Crystal  System  Theory  Remark  Result
the aqueous reaction H2O + [SiF3(BH3)]⁻ → SiF3(OH) + [BH4]⁻  undissociated molecules at 1 mol/L in pure water, no explicit solvent  r2SCAN-D4/SMD//B3LYP-D4  checked against only a few measurements  Gibbs free energy change for the reaction at 25 °C -55.2 kJ/mol
the aqueous reaction H2O + SiF2(OH)(GeH3) → SiF2(OH)2 + GeH4  undissociated molecules at 1 mol/L in pure water, no explicit solvent  r2SCAN-D4/SMD//B3LYP-D4  checked against only a few measurements  Gibbs free energy change for the reaction at 25 °C -109.6 kJ/mol
aq. reaction producing H$_{2}$O + Ge(OGeH$_{3}$)$_{4}$ from H$_{2}$O$_{2}$ + Ge(GeH$_{3}$)(OGeH$_{3}$)$_{3}$  undissociated molecules at 1 mol/L in pure water, no explicit solvent  LC-ωPBE-D3(BJ)/SMD//B3LYP-D4  checked against only a few measurements  Gibbs free energy change for the reaction at 25 °C -368.2 kJ/mol
aq. reaction producing PH$_{3}$ + Al(OH)$_{3}$(H$_{2}$O) from H$_{2}$O + Al(OH)$_{2}$(PH$_{2}$)(H$_{2}$O)  undissociated molecules at 1 mol/L in pure water, no explicit solvent  LC-ωPBE-D3(BJ)/SMD//B3LYP-D4  checked against only a few measurements  Gibbs free energy change for the reaction at 25 °C -86.0 kJ/mol
formation of Ga(OH)$_{2}$(NH$_{2}$)(H$_{2}$O) and GaF$_{2}$Cl(H$_{2}$O) from HCl and Ga(OH)$_{2}$(NHGaF$_{2}$(H$_{2}$O))(H$_{2}$O) in aqueous solution  undissociated molecules at 1 mol/L in pure water, no explicit solvent  ωB97M-V/SMD//B3LYP-D4  checked against only a few measurements  Gibbs free energy change for the reaction at 25 °C -61.5 kJ/mol; ΔE$_{rxn}$ (electronic) -49.8 kJ/mol
the aqueous reaction HF + SiF3(CF3) → CHF3 + SiF4  undissociated molecules at 1 mol/L in pure water, no explicit solvent  r2SCAN-D4/SMD//B3LYP-D4  checked against only a few measurements; the continuum hydrates HF too weakly  Gibbs free energy change for the reaction at 25 °C -184.0 kJ/mol
the aqueous reaction H4F2N2Si2 (SMILES F[Si]1(F)N[SiH2]N1) + H2O → SiF2(OH)(NHSiH2NH2)  undissociated molecules at 1 mol/L in pure water, no explicit solvent  PBE0-D3(BJ)/SMD//B3LYP-D4  checked against only a few measurements  Gibbs free energy change for the reaction at 25 °C -97.6 kJ/mol
aq. reaction producing CH$_{3}$COOH + GeF$_{2}$(OH)(OSiH$_{3}$) from CH$_{3}$C(O)OOH + GeF$_{2}$(OH)(SiH$_{3}$)  undissociated molecules at 1 mol/L in pure water, no explicit solvent  r2SCAN-D4/SMD//B3LYP-D4  checked against only a few measurements  Gibbs free energy change for the reaction at 25 °C -403.6 kJ/mol
reaction in water with HF and SiF$_{3}$(Ge(SiH$_{3}$)$_{3}$) as reactants and SiF$_{4}$ and GeH(SiH$_{3}$)$_{3}$ as products  undissociated molecules at 1 mol/L in pure water, no explicit solvent  ωB97M-V/SMD//B3LYP-D4  checked against only a few measurements; the continuum hydrates HF too weakly  Gibbs free energy change for the reaction at 25 °C -104.4 kJ/mol; ΔE$_{rxn}$ (electronic) -90.8 kJ/mol
reaction in water with H$_{2}$O and Al(NH$_{2}$)$_{2}$(NH$_{3}$)(NHAl(NH$_{2}$)$_{2}$(NH$_{3}$)) as reactants and Al(OH)(NH$_{2}$)$_{2}$(NH$_{3}$) and Al(NH$_{2}$)$_{3}$(NH$_{3}$) as products  undissociated molecules at 1 mol/L in pure water, no explicit solvent  DLPNO-CCSD(T)/CBS//B3LYP-D4 plus ωB97M-V/SMD solvation  checked against only a few measurements  Gibbs free energy change for the reaction at 25 °C -53.3 kJ/mol
aq. reaction producing CH$_{3}$COOH + GeF(OH)(SiH$_{3}$)(OSiH$_{3}$) from CH$_{3}$C(O)OOH + GeF(OH)(SiH$_{3}$)$_{2}$  undissociated molecules at 1 mol/L in pure water, no explicit solvent  PBE0-D3(BJ)/SMD//B3LYP-D4  checked against only a few measurements  Gibbs free energy change for the reaction at 25 °C -434.5 kJ/mol
aq. reaction producing GeH$_{4}$ + GeF$_{2}$(OH)$_{2}$ from H$_{2}$O + GeF$_{2}$(OH)(GeH$_{3}$)  undissociated molecules at 1 mol/L in pure water, no explicit solvent  ωB97M-V/C-PCM//B3LYP-D4  checked against only a few measurements  Gibbs free energy change for the reaction at 25 °C 3.1 kJ/mol
aq. reaction producing Si(OH)$_{2}$(GeH$_{3}$)(SiH$_{3}$) + GeH$_{4}$ from H$_{2}$O + Si(OH)(GeH$_{3}$)$_{2}$(SiH$_{3}$)  undissociated molecules at 1 mol/L in pure water, no explicit solvent  LC-ωPBE-D3(BJ)/SMD//B3LYP-D4  checked against only a few measurements  Gibbs free energy change for the reaction at 25 °C -75.6 kJ/mol
reaction in water with HF and Si(OH)$_{3}$(Si(GeH$_{3}$)$_{3}$) as reactants and SiF(OH)$_{3}$ and SiH(GeH$_{3}$)$_{3}$ as products  undissociated molecules at 1 mol/L in pure water, no explicit solvent  DLPNO-CCSD(T)/CBS//B3LYP-D4 plus ωB97M-V/SMD solvation  checked against only a few measurements; the continuum hydrates HF too weakly  Gibbs free energy change for the reaction at 25 °C -147.7 kJ/mol